Calculations on P diffusion along the coincidence interface of Ru(0001) with Si-terminated 3C-SiC(111) (matched at 4:3 surface cells, rotated by 30°, SiC strained by 1.4% and 1.4%) with PBEsol (remark: the same calculation in r2SCAN missed its lab check; an idealized interface) yield an E<sub>m</sub> of the substitutional P–Ru vacancy pair along [2-1-10] of 1.15 eV, an E<sub>m</sub> of the substitutional P–Ru vacancy pair along [01-10] of 1.15 eV, a P interstitial/interstitialcy migration energy, [2-1-10] direction of 0.93 eV and a P interstitial/interstitialcy migration energy, [01-10] direction of 0.93 eV.